With DFT (LDA), we obtain for B2 RhAl (Pm-3m) (biaxially strained by -1% in the (110) plane) a density of states within about 0.2 eV of the Fermi energy of 0.303 states/eV per atom and a mean carrier speed at the Fermi energy of 5.299 10⁵ m/s.